[r²SCAN] BaPd4Sn4 (I4/m): average volume per atom = 24.1 A^3/atom
[r²SCAN] HT-clinoenstatite MgSiO3: bulk elastic modulus = 120 GPa [experiment: bulk modulus = 104 GPa (clinoenstatite HP-C2/c, high-pressure phase)]
[r²SCAN+rVV10 shifted to the HSE06 gap] monoclinic TcTl2I4Cl2 (C2/m): computed excess of the optical onset over the energy gap = 0.39 eV, absorption threshold for vertical transitions at α = 10 μm⁻¹ = 2.22 eV, direct-transition absorption coefficient α(589 nm) = 3.7 per μm, maximum theoretical PV efficiency for a 0.5-micrometer-thick absorber (direct absorption only) = 20.3 %
[r²SCAN+rVV10 shifted to the HSE06 gap] trigonal Nb3I7Cl (P3m1): static refractive index n(0) = 2.95, clamped-ion dielectric permittivity ε(∞) = 8.70, refractive index at 589 nm = 3.07, birefringence in the long-wavelength limit = 0.549, birefringence Δn at 589 nm = 0.417, absorption threshold for vertical transitions at α = 1 μm⁻¹ = 1.12 eV